Computed values

With DFT-r2SCAN, we obtain for Lu₆Os₆Ga₁₆Si [R3m] a mass density of 10.99 g cm⁻³, an energy relative to competing phases of 63 meV atom⁻¹, a cohesive energy per atom of 4.79 eV per atom and a DOS at E_F of 0.38 per eV per atom.
With r2SCAN+rVV10, we obtain for Sr2Ru3O8 [C2/m] a mass density of 5.66 g cm⁻³, an energy relative to competing phases of 66 meV atom⁻¹ and a cohesive energy per atom of 5.44 eV per atom.
With r2SCAN+rVV10, we obtain for Ti3Ag2ZnGa6 [P4/mmm] a mass density of 7.58 g cm⁻³, an energy relative to competing phases of 59 meV atom⁻¹, a cohesive energy per atom of 3.75 eV per atom and a DOS at E_F of 0.41 per eV per atom.
With r2SCAN+rVV10, we obtain for Cs₅BiTaO₃ [Cmc2₁] (non-spin-polarized) a mass density of 4.57 g cm⁻³, a cohesive energy per atom of 3.94 eV per atom and a DOS at E_F of 0.14 per eV per atom.
With r2SCAN+U, we obtain for Sr17Ti14O45 [Amm2] a mass density of 4.85 g cm⁻³ and an energy relative to competing phases of 39 meV atom⁻¹.
Calculations on ThZr5GeN2Te [Pmmn] with DFT-r2SCAN yield a mass density of 8.04 g cm⁻³, a cohesive energy per atom of 6.16 eV per atom and a DOS at E_F of 0.376 per eV per atom.
With DFT-r2SCAN, we obtain for PbSc₂O₄ [Pnma] a mass density of 6.70 g cm⁻³, an energy relative to competing phases of 79 meV atom⁻¹ and a cohesive energy per atom of 6.19 eV per atom.
Calculations on L12 Pt3Zn [Pm-3m] with DFT-r2SCAN yield a mass density of 18.29 g cm⁻³, a cohesive energy per atom of 4.99 eV per atom and a DOS at E_F of 0.908 per eV per atom.
With r2SCAN+rVV10, we obtain for CsNaSe₂ [Pmc2₁] a mass density of 4.21 g cm⁻³, an energy relative to competing phases of 60 meV atom⁻¹ and a cohesive energy per atom of 2.87 eV per atom.
With DFT-r2SCAN, we obtain for brownmillerite-type C2A a mass density of 3.50 g cm⁻³, an energy relative to competing phases of -1 meV atom⁻¹ and a cohesive energy per atom of 6.15 eV per atom. In the lab, it shows a density of 3.481 g/cm³ (X-ray density).
Calculations on ThTaN₃ [R3c] with DFT-r2SCAN yield a mass density of 11.39 g cm⁻³, an energy relative to competing phases of 12 meV atom⁻¹ and a cohesive energy per atom of 7.35 eV per atom.
With DFT-r2SCAN, we obtain for Ti₃O [Cmmm] a mass density of 4.96 g cm⁻³, an energy relative to competing phases of -22 meV atom⁻¹, a cohesive energy per atom of 5.75 eV per atom and a DOS at E_F of 0.51 per eV per atom.
Calculations on AgPdF₄ [C2/m] with DFT-r2SCAN yield a mass density of 5.45 g cm⁻³, an energy relative to competing phases of 31 meV atom⁻¹ and a cohesive energy per atom of 3.15 eV per atom.
With DFT-r2SCAN, we obtain for AuAl [P2₁2₁2₁] a mass density of 10.76 g cm⁻³, a cohesive energy per atom of 3.88 eV per atom and a DOS at E_F of 0.222 per eV per atom. Experiment gives AuAl (monoclinic B31, P21/m) a density of 10.7 g/cm³.
Calculations on Ta₃Au₂C₂ [R3̄m] with DFT-r2SCAN yield a mass density of 16.12 g cm⁻³, an energy relative to competing phases of 4 meV atom⁻¹, a cohesive energy per atom of 7.07 eV per atom and a DOS at E_F of 0.37 per eV per atom.
With DFT-r2SCAN, we obtain for Pr₃Sm₂Ge₃ [P6₃/mcm] a mass density of 6.91 g cm⁻³, an energy relative to competing phases of 15 meV atom⁻¹ and a DOS at E_F of 0.75 per eV per atom.
Calculations on HTeO₃ [Pna2₁] with r2SCAN+D4 yield a mass density of 5.11 g cm⁻³ and an energy relative to competing phases of -13 meV atom⁻¹.
With r2SCAN+rVV10, we obtain for GdAg₁₂Cd₅GaSn₅Te₁₂Se₁₂ [P1] a mass density of 6.00 g cm⁻³, an energy relative to competing phases of 78 meV atom⁻¹ and a cohesive energy per atom of 3.10 eV per atom.
Calculations on Ba₂Zn [I4/mmm] with DFT-PBEsol yield a mass density of 4.69 g cm⁻³, an energy relative to competing phases of -12 meV atom⁻¹ and a DOS at E_F of 1.13 per eV per atom.
With r2SCAN+rVV10, we obtain for Ta₁₀Mo₇S₂ [I4/mmm] a mass density of 13.42 g cm⁻³, an energy relative to competing phases of 27 meV atom⁻¹, a cohesive energy per atom of 7.28 eV per atom and a DOS at E_F of 0.59 per eV per atom.
With DFT-r2SCAN, we obtain for CrW2O6 [P42/mnm] a mass density of 8.96 g cm⁻³, a cohesive energy per atom of 6.29 eV per atom and a DOS at E_F of 0.045 per eV per atom.
Calculations on Ta2Fe3AlSb [R3m] with DFT-r2SCAN yield a mass density of 11.01 g cm⁻³, an energy relative to competing phases of 95 meV atom⁻¹ and a cohesive energy per atom of 5.28 eV per atom.
With r2SCAN+D4, we obtain for FrLi3Al8Sb4Te8 [P1] a mass density of 4.44 g cm⁻³ and an energy relative to competing phases of 33 meV atom⁻¹.
Calculations on Cr₇C₅ [C2/m] with DFT-r2SCAN yield a mass density of 5.84 g cm⁻³, an energy relative to competing phases of 59 meV atom⁻¹, a cohesive energy per atom of 5.15 eV per atom and a DOS at E_F of 0.57 per eV per atom.